crystal, symmetry, method, net spin moment [μB/atom]
Co6 Hf1 Si4, "P-6m2, No. 187", DFT-r2SCAN, 0.0
Fe6 Gd1 Sn6, "Cmcm, No. 63", DFT-r2SCAN, 0.6
Au2 Br6 Ce1, "C2/c, No. 15", r²SCAN+rVV10, 0.0
Sr3Al, Pnma, DFT-r2SCAN, 0.2
Au1 Co1 Nb2, "P4/mmm, No. 123", DFT-r2SCAN, 0.0
Ni(O2)F, C2221, r²SCAN+U, 0.2
Ce1 N2 Pa1, "R-3m, No. 166", DFT-r2SCAN, 0.0
Ce1 Cr4 S8, "R-3m, No. 166", DFT-r2SCAN, 0.5
Co2 Mn1 Ni5, "Fmm2, No. 42", DFT-r2SCAN, 1.4
Ba4 In1 Ir3 O12, "C2/m, No. 12", DFT-r2SCAN, 0.0
Ir1 La1 O6 Sr2, "R-3, No. 148", DFT-r2SCAN, 0.2
O10 Pu4 Y1, "I4/m, No. 87", DFT-r2SCAN, 1.0